Computed values

Cd₂AgCu₃Si₂S₄Te₄ (C2) by WC (remark: doubtful: it includes the strain energy of another functional's geometry) → mixing enthalpy with respect to Fmm2 Cu₂CdSiS₂Te₂ and Fmm2 Ag₂CdSiS₂Te₂ 3.896 meV atom⁻¹